Simulation summary

Crystal, Case, Functional, Remark, "Core-level Si 2p3/2 binding energy (from the vacuum level of the adsorbate-free surface, calibrated to one measured line) [eV]", Core-level Si 2p3/2 binding-energy shift (relative to the substrate's own line) [eV]
Si(100)-(2×1) with the dangling bond of every dimer atom saturated by one H, "surface Si atom (bonded to 3 Si, and to Hf of the adsorbate; 0.1 Å above the adsorbate-free surface's top heavy atom) beside the adsorbed product of the step Si-H* + Hf(OMe)4 → Si-Hf(OMe)3* + MeOH, θ = 0.85 nm⁻²", HSE06 ΔSCF on r²SCAN+rVV10 geometries, "its lab check passed, but had no case like this; the product may have lower forms", 103.59, -0.32